Simulation summary

Formula  Space group  System  Functional  Remark  Result
monoclinic Ca2CdI6  C2/m, No. 12  -  r²SCAN+rVV10  -  E_form -1.46 eV/atom
inverse spinel Zn2SnO4  P4122, No. 91  small hole polaron  DFT-r2SCAN  -  self-trapping energy 0.42 eV; E_t − E_v 1.08 eV; lattice distortion energy 0.66 eV
Na4AgF5  Immm  Cl on F's site, site 2d at 0.5 0 0.5, in the growth that favours it most  r²SCAN with HSE06 band edges  -  formation energy for E_F in the middle of the band gap 1.20 eV
calcite-type ScBO3 (01-12) surface  R-3c, No. 167  terminated by half a plane of O over half a plane of BO, half a plane of O and Sc  DFT-r2SCAN  -  displacement of surface oxygen atoms away from the middle of the slab -1.89 Å
tetragonal MgNiO2 (101) surface  I41/amd, No. 141  terminated by MgO over NiO, from the bulk band edges  r²SCAN+U  -  electron affinity 1.23 eV
tetragonal ZnBeSi2N4  I-4, No. 82  Al-for-Be substitution, growth conditions most conducive to defect formation  r²SCAN with HSE06 band edges  -  formation energy at the VBM for charge state +1 -2.81 eV; formation energy at the VBM for charge state 0 1.90 eV
mu-W6Fe7 (01-12) surface  -  terminated by half a plane of Fe over W, Fe and W2Fe2  DFT-r2SCAN  -  electron work function 4.44 eV
tetragonal FeGa3 (100) surface  P42/mnm, No. 136  terminated by 2 Ga over FeGa2, from the bulk band edges  DFT-r2SCAN  -  valence band maximum below the vacuum level 4.58 eV
monoclinic Bi6HfO8(PO4)2  C2, No. 5  F-for-O substitution, site 2b, x/a = 0, y/b = 0.76, z/c = 0.5  DFT-HSE06  further charges may be stable  trap level E_t − E_v (+1/−1) 3.87 eV; trap depth E_c − E_t (+1/−1) 0.25 eV
orthorhombic CdTlSb (001) surface  Pnma, No. 62  terminated by Tl over CdSb  r²SCAN+rVV10  -  E_surf 0.52 J m⁻²
tetragonal Cu2MgO4 (211) surface  I41/a, No. 88  terminated by Cu over O, from the bulk band edges  DFT-HSE06  -  electron affinity 5.88 eV
sillenite-type Bi12GeO20 (310) surface  -  terminated by Bi (out of Bi2O3) over half a plane of O, 3 O, half a plane of O, O, BiO3 (out of Bi2O3) and BiO, from the bulk band edges  DFT-HSE06  -  valence band maximum below the vacuum level 5.81 eV
trigonal CsY(SeO4)2  P-3m1, No. 164  O vacancy defect  DFT-HSE06  further charges may be stable; The perfect crystal gains by a distortion that a defect or a carrier set off in another calculation, so it is probably unstable at 0 K, and these numbers are for the undistorted form  trap level E_t − E_v (+1/0) 0.95 eV; donor ionization energy (+1/0) 5.21 eV
tetragonal Li2Y5In9  P4/nmm, No. 129  neutral Li vacancy defect, 4f site (0.75, 0.25, 0.4), under Li-rich conditions  DFT-r2SCAN  -  defect formation energy 0.77 eV
Al5C3N  P63/mmc  N on Al's site, site 4f at 1/3 2/3 0.05  r²SCAN with HSE06 band edges  further charges may be stable  photoluminescence linewidth at room temperature for recombination of a valence-band hole with the defect in charge state -3 0.50 eV
triclinic Mg2B2O5  P-1, No. 2  F-for-O substitution, crystallographic site 2i, (x, y, z) = (0.27, 0.72, 0.51)  r²SCAN with HSE06 band edges  -  trap level E_t − E_v (+1/−1) 4.83 eV; trap depth E_c − E_t (+1/−1) 2.35 eV